Simulation summary

## the reaction Ir(EtCp)(chd)* → Ir(chd)* + (EtCp)* on Ir(111) precovered with 5.0 O per nm², 1.61 nm² cell, chd: 1,3-cyclohexadiene
rev-vdW-DF2 results
remark: DFT didn't follow the whole path
d(Ir–C) at the transition state for the bond being cleaved: 2.26 Å
TS imaginary mode frequency with a frozen slab (absolute value): 53 cm⁻¹
Q$_{ads}$^TS (Bader, net): 0.45 e
E$_{ZPE}$(TS) − E$_{ZPE}$(IS): -0.13 eV

## the reaction IrCl(CO)3* → IrCl(CO)2* + CO* on Al/Ir-terminated IrAl(110) precovered with 7.8 H per nm², 1.02 nm² cell
rev-vdW-DF2 results
remark: the layer rearranges into a higher form than its reference, and a lower one may exist; further bonds break past the saddle
d(Ir–C) at the transition state for the bond being cleaved: 2.80 Å
TS imaginary mode frequency with a frozen slab (absolute value): 46 cm⁻¹
Q$_{ads}$^TS (Bader, net): -1.58 e
E$_{ZPE}$(TS) − E$_{ZPE}$(IS): 0.00 eV